Computed values

| Formula | Symmetry | System | Method | Remark | Formation energy [eV] |
|---|---|---|---|---|---|
| SrPtSb | P-6m2 | neutral Sb-on-Pt antisite, under +0.75% of biaxial strain in the (0001) plane (on the ordered crystal's own axes), 24-atom cell, from the pure elements | DFT-PBE | doubtful: it includes the strain energy of another functional's geometry | 1.6 |
| ordered Cd₀.₂Mg₀.₈Se₀.₂Te₀.₈ | R3̄m, No. 166 | neutral v_Te (next to 3 Cd and 3 Mg), 30-atom cell, from the pure elements | PET-MAD-S 1.6 (machine-learned potential) | - | 2.2 |
| W2Mo2S3Se5 | P3m1 | neutral S vacancy (site 3 of 3), 36-atom cell, from the pure elements | DFT-PBE | doubtful: it includes the strain energy of another functional's geometry | 2.9 |
| GeSi5 | Imm2 | neutral Si-on-Ge antisite, 30-atom cell, Si-rich | DFT-PBE | doubtful: it includes the strain energy of another functional's geometry | 0.0 |
| ordered Hf₀.₅Zr₀.₅N | P4/mmm, No. 123 | neutral v_Hf, under -0.8% of biaxial strain in the (001) plane, 32-atom cell, from the pure elements | PET-OMat-S (machine-learned potential) | - | 2.3 |
| Si4CGe3 | Pm | neutral C vacancy (site 1 of 2), 32-atom cell, from the pure elements | PW91 | doubtful: it includes the strain energy of another functional's geometry | -0.2 |
| chalcopyrite MgSiN2 | I-42d | neutral Mg-on-Si antisite, 32-atom cell, from the pure elements | DFT-PBE | doubtful: it includes the strain energy of another functional's geometry | 6.2 |
| boron monophosphide | Imm2, No. 44 | neutral v_B, under -1.2% of biaxial strain in the (110) plane, 32-atom cell, P-rich | DFT (LDA) | doubtful: it includes the strain energy of another functional's geometry | 3.1 |
| t-tellurium | - | neutral Teᵢ, 27-atom cell, from the pure elements | PBE+D3(BJ) | doubtful | 2.2 |
| InSc₂YN₄ | C2/m, No. 12 | neutral Sc_Y, 32-atom cell, from the pure elements | SevenNet-l3i5 (machine-learned potential) | - | -0.4 |
| BeO | P42/mnm | neutral Be vacancy, 32-atom cell, O-rich | MACE-MPA-0 (machine-learned potential) | - | 2.3 |
| CaCu5-type LaCu5 | P6/mmm | neutral Cu vacancy (6-fold site), 36-atom cell, La-rich | DFT-r2SCAN | - | 0.7 |
| C54 titanium disilicide | - | neutral v_Si, 36-atom cell, Si-rich | DFT-PBEsol | - | 2.9 |
| ordered Sb₂S₁.₅Te₁.₅ | - | neutral v_Sb (next to 5 S and 1 Te) in a sheet, 20-atom cell, from the pure elements | DFT-PBEsol | - | 1.9 |
| SnTaBa₂O₆ | P4/mmm, No. 123 | neutral Ta_Sn, 40-atom cell, from the pure elements | r2SCAN+rVV10+SOC | doubtful: it includes the strain energy of another functional's geometry | -2.8 |
| VTiZrN₃ | P3m1, No. 156 | neutral Va_N (next to 3 Ti and 3 V), 24-atom cell, from the pure elements | DFT-PBE | - | 1.6 |